Computed values

Task: estimate the RPBE//rev-vdW-DF2 result for SiCl4 on Si-terminated tetragonal WSi2(112) with 18.5 preadsorbed W atoms per nm² (1.24 nm² cell) (remark: the same calculation in rev-vdW-DF2 missed its lab check on clean surfaces; an adsorbed state may be short-lived; it may split as it lands; the layer is metastable; it binds differently on the clean surface).
Answer: ΔΔE_ads vs. clean surface (positive = weaker binding) -0.64 eV

Task: estimate the PBE0-D3(BJ) on r²SCAN+rVV10 geometries result for the reaction Ge-Ge + H2O → Ge-OH + H-Ge of one molecule with one Ge-Ge bond in GeSe in the amorphous state (at one 2.47 Å bond picked as typical, with the attacked Ge bonded to 2 Se and 2 Ge, and the leaving Ge to 2 Se and 2 Ge at angles of 91°, 102° and 151° to the bond) (remark: the same calculation in r2SCAN+rVV10 missed its lab check on reaction energies; a learned potential made the glass).
Answer: overall reaction energy from the free gas molecule and guest-free glass to the product (negative if downhill) 1.38 eV

Q: What does HSE06 hybrid DFT give for the (N_{O} + W_{In}) complex in indium gallium zinc oxide (InGaZnO4) (P2/m) (Ga and Zn ordered in rows, charge +1, spin 1/2, on the In site with 6 O at a mean 2.19 Å and the O site with 1 Ga and 3 In at a mean 2.15 Å, about Cs symmetry, nucleus: Ga with 4 O at 1.88 to 2.08 Å and 1 N at 2.04 Å, 3.48 Å from the atom with the most spin) (remark: sensitive to the k-mesh)?
A: The e²qQ/h for ⁶⁹Ga is 9.78 MHz, the ηQ is 0.15, the Voronoi spin population of the atom is -0.001 electrons, the p-projected spin magnetization within the atom's PAW sphere is -0.001 electrons and the atomic d spin population ρd (PAW sphere) is -0.001 electrons.

Q: What does r²SCAN+rVV10 + transition-state theory with a kT/h prefactor give for a silicon dangling bond back-bonded to three carbon atoms near the interface of SiO2 with the (11-20) face of 4H-SiC (0.8 Å into the 4H-SiC from interface 1, total charge 0, reaction: Si-H + H′2 → Si-H′ + HH′) (remark: one path at one site in one model; an end point may not be fully relaxed; the path dips below its end; the products have a lower arrangement; the same calculation in HSE06 missed its lab check)?
A: The zero-point-corrected log10 of the reverse reaction rate in s⁻¹ at 125 °C is -19.0 and the zero-point-corrected log10 of the reverse reaction rate in s⁻¹ at 400 °C is -5.7.

Task: estimate the rev-vdW-DF2 result for the reaction Mo(N(CH3)2)4* → Mo(N(CH3)2)3* + N(CH3)2* on Si-terminated tetragonal MoSi2(112) precovered with 4.8 I per nm² (1.65 nm² cell) (remark: this method missed its lab check on clean surfaces' barriers; the surface itself rearranges; the layer rearranges into a higher form than its reference, and a lower one may exist; any barrier to entering the layer is left out; only an estimate, as no saddle converged).
Answer: transition-state energy relative to the gas-phase reactant -0.24 eV

Task: estimate the HSE06 hybrid DFT result for amorphous gallium zinc oxide (5:1 Ga:Zn) with one O replaced by F (at an O site originally bonded to Ga at 1.81 Å, Ga at 1.87 Å, Ga at 1.96 Å) (remark: a learned potential made the glass; not checked against measurements; one site in one model; one of its charges may have a lower form; includes a lasting rearrangement of the glass).
Answer: charge-state transition level (-/+) under the CBM -0.11 eV

Task: estimate the HSE06 hybrid DFT result for Pd on Ge's site in rutile GeO2 (P42/mnm) (in its lowest form at each charge) (remark: not checked against measurements).
Answer: lowest principal value of the force dipole tensor at defect charge q = 0 (positive when it dilates the crystal) 4.2 eV, intermediate principal elastic dipole component, charge 0 (sign convention: positive = expansive) 4.6 eV and maximum eigenvalue of the elastic dipole tensor Pij for q = 0 (positive = expansive) 9.7 eV

Q: What does r²SCAN+rVV10 give for the reaction Sr(CH3COO)2* → Sr vacancy + Sr(CH3COO)2(g) at a top Sr atom (originally bonded to 7 F) on SrF2(111) slab (1.29 nm² cell) (remark: not checked against measurements)?
A: The energy to desorb the etch product is 5.76 eV.

Q: What does ωB97X-D3(BJ) give for the gas-phase ligand exchange Cu(hfac)(vtms) + BH3 → CuH(vtms) + BH2OC(CF3)(CHC(CF3)(O)) (hfac: hexafluoroacetylacetonate, vtms: vinyltrimethylsilane, SiC5H12)?
A: The relative entropy ΔS of the singlet TS in step 2 of 2 at 298 K and 1 bar (separated reactants as zero) is -163.3 J/(mol K) and the ΔZPE‡ relative to separated reactants (singlet path, step 2 of 2) is 15.2 kJ mol⁻¹.

Task: estimate the rev-vdW-DF2 result for the band of the Si-O stretch of OH bonded to Si (mixed with the bend of OH bonded to Si; motion of the slab's own bonds; the lower in wavenumber of 2 such; one mode per cell) at the reacting site before the step O-H* + (O)2MoCl3* → (O)3MoCl2* + HCl (earlier: MoCl5 binds at O-H and loses Cl as HCl, then the grafted group loses Cl as HCl to another O-H) on amorphous SiO2 slab bearing 4.1 OH per square nanometer of surface (1.5 nm² cell) (remark: one small patch, and a learned potential made the glass).
Answer: bond length averaged over the stretching bonds 1.646 Å

Task: estimate the r²SCAN on HSE06 geometries result for the (Zr_{Al} + v_{Al}) complex in w-aluminium nitride (charge +1, spin 3/2, about Cs symmetry, nucleus: N with 2 Al at 1.84 to 1.85 Å and 1 Zr at 1.96 Å, 3.27 Å from the atom with the most spin) (remark: the ground state is unsure; in a test radical the isotropic part was over 25% off the all-electron value).
Answer: isotropic part of the nitrogen-14 hyperfine tensor 7.43 MHz and axial part b of the ¹⁴N hyperfine interaction (A∥ = a_iso + 2b) 2.83 MHz

Task: estimate the RPBE//rev-vdW-DF2 result for the reaction Si2H6* → 2 SiH3* on Si-terminated IrSi(011) (axes b < a < c) precovered with 5.1 F per nm² (1.57 nm² cell) (remark: not checked against measurements; an adsorbed state may be short-lived; it may split as it lands).
Answer: energy change of the surface reaction, each species adsorbed on its own -2.24 eV